Simulation summary

Crystal; Case; Theory; Remark; Thermodynamic transition level ε(+1/0) relative to the 4H-SiC valence band maximum [eV]
substitutional carbon on the silicon site in the vicinity of the polar-face 4H-SiC/SiO₂ interface; at a depth of 5.8 Å in 4H-SiC, measured from interface 1 between its Si face (0001) and SiO₂; HSE06 hybrid DFT; "one site in one model; one charge is only metastable; this method missed its lab check"; -0.19